Compound & Symmetry & Case & Functional & Result \\
\hline
Pd$_{3}$In$_{2}$Sn$_{3}$ & R$\bar{3}$m, rhombohedral & - & HSE06 & N(E) within ~0.2 eV of E$_{F}$ 0.314 states/eV per atom \\
Ag5Au2 & I4/mmm & - & HSE06 & N(E) within ~0.2 eV of E$_{F}$ 0.243 states/eV per atom \\
CaRuFeGe2 & I-4m2 & - & r²SCAN & N(E) within ~0.2 eV of E$_{F}$ 0.382 states/eV per atom; spin polarisation of the electronic states near the Fermi level -6.11 %; largest on-site spin moment 2.632 μB \\
Nb$_{3}$CAs & Cmcm, orthorhombic & lattice fixed to that of V$_{3}$CAs & N12 & N(E) within ~0.2 eV of E$_{F}$ 0.412 states/eV per atom \\